Zn5AuZr4 [#12] by r2SCAN meta-GGA -> Fermi-level density of states g(E_F) in the presence of SOC 0.56 per eV per atom
Ag3SeF [#146] by r2SCAN meta-GGA -> E(VB) − E(VB−1) 0.40 eV
AlMoW3 [#12] by r2SCAN meta-GGA -> 5d-projected local density of states at the Fermi level per eV per tungsten atom 0.50, 4d-projected local density of states at the Fermi level per eV per molybdenum atom 0.54, 3p-projected local density of states at the Fermi level per eV per aluminum atom 0.13
Cr4InAgTe8 [#216] by r2SCAN+rVV10 -> magnetic moment per atom 0.86 μ_B/atom
NiCo3As12 [#148] by r2SCAN meta-GGA -> K_0 117 GPa
full-Heusler Ru2CrAl [Fm-3m] by r2SCAN meta-GGA -> reflectivity for light of wavelength 450 nm 63 %, reflectivity for light of wavelength 550 nm 62 %, reflectivity for light of wavelength 633 nm 62 %, reflectivity for light of wavelength 650 nm 62 %
In6Cu3Co [#156] by r2SCAN meta-GGA -> rigidity modulus 36.6 GPa, Young modulus 96.7 GPa, Poisson coefficient 0.32, ρ 8.40 g cm⁻³, bulk modulus 89.0 GPa, universal anisotropic index 0.86
HgAgTeI [#160] by r2SCAN+rVV10 -> Fermi-level density of states g(E_F) in the presence of SOC 0.002 per eV per atom